RPBE//rev-vdW-DF2 gives the reaction Ni(tmeda)Cl2* → Ni(CH3N(CH3)CH2CHN(CH3)CH3)Cl2* + H* on Al/Ni-terminated NiAl(110) (tmeda: tetramethylethylenediamine) (remark: this method puts whole depositions too far uphill; may be bound too weakly, as this method favours another spin) a ΔE<sub>r</sub> (each adsorbed species calculated separately) of 0.24 eV. RPBE//rev-vdW-DF2 gives the formation of Ti(NH<sub>3</sub>)* and N(CH<sub>3</sub>)<sub>2</sub>* from Ti(N(CH<sub>3</sub>)<sub>2</sub>)(NH<sub>3</sub>)* on TiN(100) terminated by both N and Ti atoms (remark: this method puts whole depositions too far uphill) a ΔE<sub>r</sub> (each adsorbed species calculated separately) of 1.11 eV. r²SCAN+rVV10//rev-vdW-DF2 predicts that conversion of surface-bound cyclo[C(C(C)(CH<sub>3</sub>))CHCHC(CH)CHCH] to cyclo[C(C(C)(CH<sub>3</sub>))CHCHC(C)CHCH] by O adatoms, with OH* as co-product, on Ru(10-11) (remark: not checked against measurements) has a ΔE<sub>r</sub> (each adsorbed species calculated separately) of 0.38 eV. rev-vdW-DF2 gives the reaction Mo(Cp)* + O* → Mo(cyclo[CCHCHCHCH])* + OH* on Mo(111) (remark: this method puts whole depositions too far uphill) a ΔE<sub>r</sub> (each adsorbed species calculated separately) of 0.87 eV. RPBE//rev-vdW-DF2 predicts that the surface reaction CH<sub>2</sub>CHCH(ads) + O(ads) → CH<sub>2</sub>CHC(ads) + OH(ads) on Rh(111) (remark: not checked against measurements) has a ΔE<sub>r</sub> (each adsorbed species calculated separately) of 0.13 eV. optB88-vdW//rev-vdW-DF2 predicts that the reaction Al(CH3CH(CH3)O)I2* → Al(CH3CH(CH3)O)I* + I* on Al-terminated Al3Ti(110) (remark: this method puts whole depositions too far uphill) has a ΔE<sub>r</sub> (each adsorbed species calculated separately) of 0.19 eV. r²SCAN+rVV10//rev-vdW-DF2 predicts that the decomposition of chemisorbed or physisorbed SiClF to surface-bound SiF and Cl on Si/Ti-terminated Ti<sub>5</sub>Si<sub>3</sub>(0001) (remark: not checked against measurements; run without spin, with rev-vdW-DF2's change with spin added; the program warned about an electronic state) has a ΔE<sub>r</sub> (each adsorbed species calculated separately) of -0.94 eV. r²SCAN on r²SCAN+rVV10 geometries predicts that the reaction Si-N + CH3OH → Si-OCH3 + H-N of one molecule with one Si-N bond in hydrogenated amorphous silicon nitride (SiN:H) with 20% H (modelled as Si44N62H26) (at one 1.79 Å bond picked for a low transition state and for a low product, with the attacked Si bonded to 1 H and 3 N, and the leaving N to 1 H and 2 Si at angles of 109° and 136° to the bond) (remark: the same calculation in r2SCAN+rVV10 missed its lab check on reaction energies; the glass is a bond-switching model; the molecule falls apart with next to no barrier; includes a lasting rearrangement of the glass) has a ΔE<sub>rxn</sub> (vs. free molecule + empty glass, negative = favourable) of -0.87 eV. RPBE//rev-vdW-DF2 predicts that Co(NO)(a) → Co(a) + NO(a) on the CoSi<sub>2</sub>(111) surface terminated by Si (remark: this method puts whole depositions too far uphill) has a ΔE<sub>r</sub> (each adsorbed species calculated separately) of 1.38 eV. HSE06-D3(BJ)//r²SCAN+rVV10 predicts that the reaction SiH2* → Si* + H2(g) (elimination from an adsorbed fragment; the group's H leaves with one of its own H atoms) bridging the two atoms of one dimer (Si and Si) on otherwise H-covered Si(001)-2×1 (2.36 nm² cell) (remark: not checked against measurements) has an energy of reaction to the separated products of 1.76 eV, a reaction energy with products still adsorbed of 1.70 eV and a desorption energy of the gas-phase product of 0.06 eV. r²SCAN on r²SCAN+rVV10 geometries predicts that the reaction Si-N + NH3 → Si-NH2 + H-N of one molecule with one Si-N bond in a-Si<sub>3</sub>N<sub>4</sub> (averaged over 3 representative bonds) (remark: the same calculation in r2SCAN+rVV10 missed its lab check on reaction energies; a learned potential made the glass; many such bonds gave no path; at some sites the attacked bond doesn't fully break) has a ΔE<sub>rxn</sub> (vs. free molecule + empty glass, negative = favourable) of 2.15 eV. r²SCAN+rVV10//rev-vdW-DF2 predicts that surface decomposition of SiF₂I₂* to SiFI₂* + F* on the Si termination of TiSi₂(111) in the C54 phase (remark: not checked against measurements) has a ΔE<sub>r</sub> (each adsorbed species calculated separately) of -0.44 eV. rev-vdW-DF2 gives the reaction Ni(iPr-amd)2* + H* → Ni(iPr-amd)* + HiPr-amd* on Ni-terminated δ-Ni2Si(100) (axes b < a < c) (HiPr-amd: N,N'-diisopropylacetamidine, iPr-amd: N,N'-diisopropylacetamidinate) (remark: this method puts whole depositions too far uphill) a ΔE<sub>r</sub> (each adsorbed species calculated separately) of -1.86 eV. rev-vdW-DF2 gives the reaction HN(CH3)2* → CH3NHCH2* + H* on Ni(111) (remark: not checked against measurements) a ΔE<sub>r</sub> (each adsorbed species calculated separately) of 0.01 eV. r²SCAN+rVV10 predicts that the reaction MoCp2H2 → MoH(C5H5)2* + H* (MoCp2H2 = bis(cyclopentadienyl)dihydridomolybdenum) on pristine W(110) (1.13 nm² of surface per supercell) (remark: not checked against measurements) has a ΔE<sub>rxn</sub> (separated reactants → adsorbed products) of -5.64 eV. optB88-vdW//r²SCAN+rVV10 predicts that the reaction MoCl5 → MoCl4* + Cl* (with one of the surface's O pulled off it and onto the Mo in the product's settled form, so that the unit has no bond to the surface) on a-Al<sub>2</sub>O<sub>3</sub> with a surface OH coverage of 7.2 per nm² (1.11 nm² of surface per supercell) (remark: not checked against measurements; one patch of a glass that a learned potential made; other bonds change too; the slab has a lower form) has a reaction energy to the adsorbed products relative to the separated reactants (annealed surface) of -2.84 eV. RPBE//r²SCAN+rVV10 gives the etch step *AuCl + *Cl → AuCl2(g) (the Au is an adatom, and takes Cl from the terrace) on Au(111) with 3.4 Cl/nm² on the terrace (periodic surface cell, 1.16 nm² in area) (remark: not checked against measurements) a ΔE<sub>rxn</sub> (to adsorbed products) of -0.77 eV and a reaction energy to the adsorbed product in its lowest form found of -0.78 eV. optB88-vdW//rev-vdW-DF2 predicts that the elementary step *Al(N(CH<sub>3</sub>)<sub>2</sub>)Cl → *Al(N(CH<sub>3</sub>)<sub>2</sub>) + *Cl on the Al termination of Al<sub>3</sub>Ta(110) (remark: this method puts whole depositions too far uphill) has a ΔE<sub>r</sub> (each adsorbed species calculated separately) of 0.76 eV. optB88-vdW//rev-vdW-DF2 gives the reaction CHC* → CH* + C* on Si-terminated PtSi(011) (axes b < a < c) (remark: not checked against measurements; the surface itself rearranges) a ΔE<sub>r</sub> (each adsorbed species calculated separately) of 2.00 eV. optB88-vdW//r²SCAN+rVV10 predicts that the reaction Hf(NMe2)4 → Hf(NMe2)3* + NMe2* (Hf(NMe2)4 = tetrakis(dimethylamido)hafnium) at a full inhibitor layer of methanethiol (bound by MeSH → CH3S* + ½ H2; 6.1 per nm²) on pristine Cu(111) (1.48 nm² of surface per supercell) (remark: not checked against measurements; a product has no bond to the surface, and might desorb; a surface atom is drawn up, over an unknown barrier; other bonds change too) has a ΔE<sub>rxn</sub> (separated reactants → adsorbed products) of 0.68 eV. optB88-vdW//rev-vdW-DF2 gives Mo(NH<sub>3</sub>)Br<sub>2</sub>* → Mo(NH<sub>3</sub>)Br* + Br* on the Mo/N-terminated β-Mo<sub>2</sub>N(001) surface (remark: this method puts whole depositions too far uphill) a ΔE<sub>r</sub> (each adsorbed species calculated separately) of 0.18 eV. optB88-vdW//rev-vdW-DF2 predicts that the reaction SiCl2N(C(CH3)(NCH(CH3)2))(CH(CH3)2)* → SiClN(C(CH3)(NCH(CH3)2))(CH(CH3)2)* + Cl* on Co/Si-terminated CoSi(100) (remark: not checked against measurements) has a ΔE<sub>r</sub> (each adsorbed species calculated separately) of 0.26 eV. r²SCAN+rVV10 gives the reaction Si-O + H2 → Si-H + H-O of one molecule with one Si-O bond in a-Si<sub>2</sub>N<sub>2</sub>O (site selected for a low-energy activated complex, Si–O distance 1.64 Å, first shell of 1 O and 3 N for the attacked Si and 2 Si for the leaving O, Si–O–Si = 115°) (remark: this method missed its lab check on reaction energies; a learned potential made the glass; the attacked bond doesn't fully break) a ΔE<sub>rxn</sub> (vs. free molecule + empty glass, negative = favourable) of 1.07 eV. r²SCAN on r²SCAN+rVV10 geometries predicts that the reaction P-O + HF → P-F + H-O of one molecule with one P-O bond in glassy phosphosilicate network of composition Si<sub>32</sub>P<sub>4</sub>O<sub>74</sub> with 0.125 P atoms per Si (local geometry of one site selected for a low transition state: P–O 1.58 Å, P–O–P 132°, 4 O nearest neighbours at the attacked P, 2 P at the leaving O) (remark: the same calculation in r2SCAN+rVV10 missed its lab check on reaction energies; the glass is a bond-switching model) has a ΔE<sub>rxn</sub> (vs. free molecule + empty glass, negative = favourable) of -0.28 eV.